DFT results

Compound; System; Functional; Remark; Si–C distance (attacked atom to leaving atom) [Å]; Internuclear distance r between the attacked silicon and the oxygen of the attacking molecule [Å]; r(O_mol···H_transferred) [Å]; Internuclear distance r from the migrating H to the leaving-group C [Å]
amorphous hydrogenated silicon carbonitride (a-SiCN:H) containing 39 at.% hydrogen (Si₃₆N₂₂C₂₈H₅₄ model); reaction Si-C + CH3OH → Si-OCH3 + H-C of one molecule with one Si-C bond, post-reaction structure, single representative site, starting from Si-C length 1.9 Å, attacked Si coordination 1 N + 3 C, leaving C coordination 1 H + 3 Si, angles at C of 104, 110 and 121 deg to the bond; r2SCAN+rVV10; the glass is a bond-switching model; 2.70; 1.69; 2.55; 1.11